When the band of the O-H stretch of hydrogen-bonded OH bonded to Si (the lower in wavenumber of 2 such; one mode per cell) at the reacting site before the step O-H* + O-MoCl4* → (O)2MoCl3* + HCl (earlier: MoCl5 binds at O-H and loses Cl as HCl) on amorphous SiO2 with 4.1 OH per nm² (1.5 nm² cell) is calculated with r2SCAN+rVV10 (remark: such values missed their lab check in r2SCAN+rVV10; one small patch, and a learned potential made the glass), the harmonic wavenumber is 3585 cm-1 and the harmonic wavenumber with D in place of H is 2611 cm-1.